When Mg3Te2Se(1 0 0) [Cmc21, orthorhombic] is calculated with r2SCAN+rVV10, the γ_surf is 0.46 J/m².

When Zr9C4O2(1 0 -2) [C2/m, monoclinic] is calculated with r2SCAN meta-GGA, the γ_surf is 1.66 J/m².

We ran r2SCAN meta-GGA on the (100) surface of epsilon-Cu3Sn [Pmmn] and found that its γ_surf is 1.00 J/m².

When the (0 0 1) surface plane of Hf4NiGe4 (hafnium nickel germanide) [C2/m, monoclinic] (NM calculation) is calculated with r2SCAN meta-GGA, the γ_surf is 1.52 J/m².

When the (01-18) surface of CdAlAsTe [R3m] is calculated with r2SCAN meta-GGA, the γ_surf is 0.41 J/m².

When ordered Ba0.25Sr0.75TiO3(1 0 0) [P4/mmm, tetragonal] is calculated with r2SCAN meta-GGA, the γ_surf is 1.21 J/m².

When the (211) surface of InS [I4/mmm] is calculated with r2SCAN meta-GGA, the γ_surf is 0.28 J/m².

When the (001) surface of CuNiMnO4 [P4322] is calculated with r2SCAN+U (remark: may be polar), the γ_surf is 1.21 J/m².

When OsCsO3N(0 1 0) [Pnma, orthorhombic] is calculated with r2SCAN meta-GGA, the γ_surf is 0.15 J/m².

We ran r2SCAN meta-GGA on the (01-12) surface of Ni5Al6 [P-3m1] (no spin) and found that its γ_surf is 1.92 J/m².

We ran r2SCAN+rVV10 on ZnBaAsF(1 0 1) [P4/nmm, tetragonal] and found that its γ_surf is 0.73 J/m².

We ran r2SCAN meta-GGA on the (1 0 0) surface plane of SrGd2O4 (strontium gadolinium oxide) [Pnma, orthorhombic] and found that its γ_surf is 1.07 J/m².